DFT results

thermal ALD of Mo on Mo(110) from MoF6, then (CH3)3CNH2 (doses: 10 Pa for 2 s then 100 Pa for 10 s, with 5 s purges) was studied in a mean-field microkinetic model on rev-vdW-DF2 (worse than guessing on published processes) (remark: this model missed its lab check; no growth of Mo; that may be false, as this functional puts deposition too far uphill), where its net Mo growth per cycle (100 °C) equals 0.00 atoms/nm² and its net Mo growth per cycle (200 °C) equals 0.00 atoms/nm².